Computed values

Q: What does r²SCAN+D3(BJ)+SOC give for the (110) surface of Pd4AuSn (C2/m) (10.7 Å film)?
A: The E_surf is 1.95 J/m^2.

Q: What does Stillinger-Weber (force field) give for a (100)-oriented surface of tetragonal ordered CdS₀.₂Se₀.₈ (I4̄m2, #119) (slab thickness = 8.5 Å)?
A: The E_surf is 0.80 J/m^2.

Q: What does HSEsol give for a (111)-oriented surface of cubic IrPt₃ (Pm3̄m, #221) (slab thickness = 13.5 Å) (remark: doubtful: it includes the strain energy of another functional's geometry)?
A: The E_surf is 2.19 J/m^2.

Q: What does HISS give for a (100)-oriented surface of orthorhombic Cu₂S₃Si (Imm2, #44) (slab thickness = 10.9 Å) (remark: doubtful: it includes the strain energy of another functional's geometry)?
A: The E_surf is 0.33 J/m^2.

Q: What does HSE give for the (101) surface of Cu2O (P43212) (10.5 Å film) (remark: doubtful: it includes the strain energy of another functional's geometry)?
A: The E_surf is 0.47 J/m^2.

Task: estimate the HISS result for the (010) surface of HfCo6Ga5 (Cmmm) (18.3 Å film) (remark: doubtful: it includes the strain energy of another functional's geometry).
Answer: E_surf 0.34 J/m^2

Q: What does HSE give for the (100) surface of Hf2TiNbN4 (I-4m2) (6.6 Å film) (remark: doubtful: it includes the strain energy of another functional's geometry)?
A: The E_surf is 1.45 J/m^2.

Q: What does MACE-MPA-0 (machine-learned potential) give for a (100)-oriented surface of orthorhombic Bi₂GeRh₃ (Cmc2₁, #36) (slab thickness = 17.4 Å)?
A: The E_surf is 0.51 J/m^2.

Task: estimate the LDA result for a (100)-oriented surface of orthorhombic HgS₃Zn₂ (Imm2, #44) (slab thickness = 5.8 Å) (remark: doubtful: it includes the strain energy of another functional's geometry).
Answer: E_surf 0.63 J/m^2

Q: What does r²SCAN+SOC give for the (110) surface of Ba2ZnIn (Fm-3m) (5.8 Å film)?
A: The E_surf is 0.46 J/m^2.

Q: What does GGA-PBEsol give for the (110) surface of MgYPt2 (Fm-3m) (4.7 Å film)?
A: The E_surf is 1.10 J/m^2.

Q: What does r²SCAN give for a (010)-oriented surface of orthorhombic Fe₃Ni (Immm, #71) (slab thickness = 9.8 Å) (remark: doubtful: it includes the strain energy of another functional's geometry)?
A: The E_surf is 2.31 J/m^2.

Q: What does HSE give for a (010)-oriented surface of orthorhombic NbW (Cmmm, #65) (slab thickness = 4.5 Å) (remark: doubtful: it includes the strain energy of another functional's geometry)?
A: The E_surf is 2.95 J/m^2.

Q: What does r²SCAN+rVV10 give for a (001)-oriented surface of orthorhombic As₂GeNi₅ (Immm, #71) (slab thickness = 16.8 Å)?
A: The E_surf is 1.39 J/m^2.

Q: What does r²SCAN give for a (100)-oriented surface of tetragonal As₂LaNi (P4/nmm, #129) (slab thickness = 5.9 Å)?
A: The E_surf is 1.02 J/m^2.

Task: estimate the PET-OMat-S (machine-learned potential) result for a (001)-oriented surface of orthorhombic InNY₂ (Cmcm, #63) (slab thickness = 9.6 Å).
Answer: E_surf 0.84 J/m^2

Q: What does HSEsol give for the (100) surface of Co3Ni8 (C2/m) (7.5 Å film) (remark: doubtful: it includes the strain energy of another functional's geometry)?
A: The E_surf is 2.28 J/m^2.

Q: What does EAM (force field) give for a (100)-oriented surface of monoclinic Ag₂Al (C2/m, #12) (slab thickness = 4.9 Å)?
A: The E_surf is 1.07 J/m^2.

Q: What does BEEF-vdW give for a (101̄1)-oriented surface of hexagonal Co₆Sn₆Ti (P6/mmm, #191) (slab thickness = 12.0 Å) (remark: doubtful: it includes the strain energy of another functional's geometry)?
A: The E_surf is 1.12 J/m^2.

Q: What does PET-MAD-S 1.6 (machine-learned potential) give for the (100) surface of NaPdTl2F6 (I4/mmm) (8.9 Å film)?
A: The E_surf is 0.42 J/m^2.

Task: estimate the PET-OMat-S (machine-learned potential) result for a (100)-oriented surface of tetragonal Sc₅SiTe₄ (I4/m, #87) (slab thickness = 4.5 Å).
Answer: E_surf 0.70 J/m^2

Q: What does PET-MAD-S 1.6+D3(BJ) (machine-learned potential) give for a (100)-oriented surface of tetragonal As₂In₃P (I4̄m2, #119) (slab thickness = 8.5 Å)?
A: The E_surf is 0.73 J/m^2.

Q: What does MEAM (force field) give for a (100)-oriented surface of orthorhombic Ni₃V₂ (Cmcm, #63) (slab thickness = 12.6 Å)?
A: The E_surf is 2.37 J/m^2.

Task: estimate the r²SCAN result for a (112̄0)-oriented surface of hexagonal Co₂La (P6/mmm, #191) (slab thickness = 7.8 Å) (remark: doubtful).
Answer: E_surf 1.41 J/m^2